Simulation summary

tetragonal BaSr3AsBiO (I4mm)
functional: GGA-PBEsol
elastic constant C33: 60.87 GPa
elastic constant C44: 22.51 GPa
highest zone-centre vibration of the computed cell: 292.8 cm⁻¹
energy of mixing from Sr4AsBiO and Ba4AsBiO in the I4mm structure: -10.80 meV/atom
Poisson's ratio (Hill average): 0.234
longitudinal speed of sound in a polycrystal: 3.720 km/s

hexagonal rhodium monoboride
functional: r²SCAN
lowest optical phonon at the zone centre (negative if imaginary): 209.3 cm⁻¹

cubic V6PtZn (Pm-3)
functional: MACE-MPA-0 (machine-learned potential)
shear modulus (Hill average): 62.18 GPa
Young's modulus (Hill average): 164.5 GPa
elastic constant C11: 254.4 GPa
elastic constant C12: 104.9 GPa
elastic constant C44: 54.98 GPa
Poisson's ratio (Hill average): 0.323

Pt2Mo-type MoNi2, biaxially strained by -1.5% in the (001) plane
functional: GGA-PBEsol
volume: 12 Å³/atom

tetragonal BaYLiAg (I4/mmm)
functional: WC
calculated band gap: 0.0 eV

rhombohedral Zr2CO (R-3m)
functional: GGA-PBEsol
volume: 12 Å³/atom

orthorhombic CoNi7 (Cmmm)
functional: r2SCAN+rVV10
remark: doubtful: the run may have ended in a false, metastable or unconverged electronic or spin state
energy of formation: 0.0 eV/atom

cubic potassium zinc fluoride, biaxially strained by +1.5% in the (001) plane
functional: GGA-PBEsol
lowest optical phonon at the zone centre (negative if imaginary): 111.3 cm⁻¹

SrCa2NAs (P4/mmm)
functional: HSE06
volume: 23 Å³/atom

Hf2Sn3S10 (P-3m1), +5.4% shear strain between [11-20] and [0001]
functional: r2SCAN+D3(BJ)
remark: without LO-TO splitting
top optical phonon: 366 cm-1

monoclinic ordered Ge0.625Si0.375 (Cm), biaxially strained by -1% in the (010) plane
functional: B3LYP+SOC
calculated band gap: 1.3 eV

PdO2 (P63mc), +0.5% biaxial strain in the (0001) plane
functional: r2SCAN+D3(BJ)
lowest optical phonon at the zone centre (negative if imaginary): 43.00 cm⁻¹
mean lattice thermal conductivity at 300 K: 197.2 W/(m K)
lattice thermal conductivity across the c axis at 300 K: 293.7 W/(m K)
lattice thermal conductivity along the c axis at 300 K: 4.327 W/(m K)
mean lattice thermal conductivity at 300 K with a single isotope of each element: 241.5 W/(m K)